{"compound": "3R-InCuO2", "system": "P = 1.5 GPa", "method": "PBEsol", "remark": "doubtful", "directional harmonic mean hole mass ⟨1/m_h*⟩⁻¹ [m0]": 3.057}
{"compound": "nickel", "space_group": "#225", "method": "PBE", "crystallographic density D_x [g/cm3]": 8.942, "mean distance to the closest neighbouring atom [Å]": 2.489, "cell parameter a [Å]": 3.520, "⟨d_NN⟩ (Ni site, 12-fold coordination) [Å]": 2.489, "lab value": "density = 8.91 g/cm³ (fc cubic, 293 K), a = 3.524 Å (fcc)"}